DFT results

compound	case	theory	remark	298 K enthalpy referenced to the isolated reactants [kJ mol⁻¹]
intermediate along the protonolysis pathway IrF₆(g) + HCl(g) → IrClF₅(g) + HF(g)	quartet, whose only reacting bonds are the old Ir-F and the new H-F	ωB97M-V//ωB97X-D3(BJ)	not checked against measurements; strong spin-orbit coupling is left out	35.9